DFT results

r²SCAN+rVV10 run on a-SiO₂ functionalized with OH at 4.1 groups/nm², C atom (in C8H20HfO4; bonded to 3 H and C; C-C 1.51 Å) of reacted Hf(OEt)4 (split into C6H15HfO3 (on O) and C2H5O (on Si)), adsorption density 0.34 nm⁻² (remark: one small patch, and a learned potential made the glass; the surface is metastable, as it has a lower form; other products may be lower) finished: bond length C-H = 1.09 Å, height above the adsorbate-free surface's top heavy atom = 1.2 Å
r²SCAN+rVV10 run on bare monoclinic HfO2(-111), C atom (bonded to H and 2 C; one of 3 alike) of intact adsorbed pyridine, coverage 0.76 per nm² finished: bond length C-H = 1.08 Å, shortest bond length C-C = 1.38 Å, longest bond length C-C = 1.39 Å, height above the adsorbate-free surface's top heavy atom = 3.1 Å
r²SCAN+rVV10 run on bare TiN (100) substrate, C atom (bonded to 3 H and C; 4.3 Å above the adsorbate-free surface's top heavy atom) of intact adsorbed tBuCOOH, adsorption density 0.86 nm⁻² (remark: at best metastable, as a reacted form is lower) finished: bond length C-H = 1.09 Å, bond length C-C = 1.53 Å
r²SCAN+rVV10 run on O-covered Ir(111) (0.25 ML, fcc sites, 2×2), C atom (in CH3; bonded to 3 H, and to Ir of the surface; one of 2 alike) of reacted GaMe3 (split into CH3Ga (on Ir) and 2 × CH3 (on Ir)), adsorption density 0.98 nm⁻² (remark: other products may be lower) finished: bond length C-H = 1.09 Å, bond length C-Ir (to the surface) = 2.11 Å, height above the adsorbate-free surface's top heavy atom = 1.0 Å